ferroelectric orthorhombic HfO2, magnesium-on-hafnium substitution paired with hydrogen in an interstitial position (Mg_{Hf}–H_{i}), defect charge -1, C1 point symmetry | PBEsol at r²SCAN's lattice | bond length r(H–O) in the defect centre: 0.987 angstrom | H...O separation between the hydrogen of the defect and the closest acceptor it points towards: 2.041 angstrom
bixbyite Sc2O3, scandium monovacancy paired with hydrogen in an interstitial position (V_{Sc}–H_{i}), defect charge 0, C1 point symmetry | HSE06 at r²SCAN's lattice | bond length r(H–O) in the defect centre: 0.977 angstrom | H...O separation between the hydrogen of the defect and the closest acceptor it points towards: 1.994 angstrom | O–O bond length at the defect: 1.470 angstrom
α-SnO [P4/nmm], interstitial H, charge +1, C1 but nearly Cs symmetry | PBEsol at r²SCAN's lattice (remark: the structure may be metastable in r2SCAN) | bond length r(H–O) in the defect centre: 1.002 angstrom